Computed values

Compound & Case & Theory & Remark & Harmonic vibrational frequency of the band's lowest mode [cm-1] & Harmonic vibrational frequency of the band's highest mode [cm-1] \\
\hline
hydrogen-terminated silicon (100)-(2×1) with one hydrogen atom at each end of every dimer & band of the rock of CH3 bonded to N (mixed with the rock of CH3 bonded to C; the lower in wavenumber of 2 such; 2 modes per cell) at the reacting site after the step Si-H* + Hf(NEtMe)4 → Si-NEtMe* + HfH(NEtMe)3, in-plane cell area of 1.2 nm² & r2SCAN+rVV10 & the product may have lower forms & 1106 & 1139 \\